DFT results

wurtzite GaN (P63mc), Os on Ga's site, charge +3, spin 1, about C3v symmetry, nucleus: N with 1 Os at 1.86 Å and 3 Ga at 2.07 to 2.09 Å, 1.86 Å from the atom with the most spin, mean of 3 alike
functional: PBEsol on HSE06 geometries
isotropic ¹⁴N hyperfine coupling a: 0.23 MHz
axial ¹⁴N hyperfine coupling b (A∥ = a + 2b): -1.73 MHz
quadrupole coupling eQVzz/h of ¹⁴N: 0.79 MHz
net spin on the atom (in its Voronoi cell): 0.135 electrons

wurtzite AlN, substitutional gallium on the aluminum site paired with substitutional yttrium on the aluminum site, charge +1, spin 1/2, about C1 symmetry, nucleus: N with 3 Al at 1.88 to 1.90 Å and 1 Ga at 1.90 Å, 2.85 Å from the atom with the most spin
functional: r²SCAN on HSE06 geometries
remark: in a test radical the isotropic part was over 25% off the all-electron value
isotropic ¹⁴N hyperfine coupling a: 4.23 MHz
axial ¹⁴N hyperfine coupling b (A∥ = a + 2b): 4.40 MHz

h-BN (P6<sub>3</sub>/mmc), substitutional aluminum on the boron site, at the measured lattice, charge -1, spin 1/2, about Cs symmetry, nucleus: N with 3 B at 1.44 to 1.50 Å, 1.5 Å from the atom with the most spin
functional: PBEsol on HSE06 geometries
remark: this charge is never the stable one
isotropic ¹⁴N hyperfine coupling a: 22.5 MHz
axial ¹⁴N hyperfine coupling b (A∥ = a + 2b): 3.50 MHz
quadrupole coupling eQVzz/h of ¹⁴N: 0.94 MHz
net spin on the atom (in its Voronoi cell): 0.077 electrons

beta-Si3N4 (P63/m), Hg on Si's site, charge -3, spin 1/2, about Cs symmetry, nucleus: N with 3 Si at 1.72 to 1.77 Å, 3.09 Å from the atom with the most spin, mean of 2 alike
functional: PBEsol on HSE06 geometries
remark: this charge is never the stable one
isotropic ¹⁴N hyperfine coupling a: 2.45 MHz
axial ¹⁴N hyperfine coupling b (A∥ = a + 2b): 0.83 MHz
quadrupole coupling eQVzz/h of ¹⁴N: -2.16 MHz
net spin on the atom (in its Voronoi cell): 0.021 electrons

monoclinic HfO<sub>2</sub>, substitutional niobium on the hafnium site paired with an interstitial nitrogen atom, charge +1, spin 1/2, about C1 symmetry, nucleus: N with 1 O at 1.33 Å, 1 Nb at 2.09 Å and 2 Hf at 2.21 to 2.46 Å, part of the defect and with the most spin
functional: r²SCAN on HSE06 geometries
remark: this charge is never the stable one; in a test radical the isotropic part was over 25% off the all-electron value
isotropic ¹⁴N hyperfine coupling a: 31.6 MHz
axial ¹⁴N hyperfine coupling b (A∥ = a + 2b): 29.1 MHz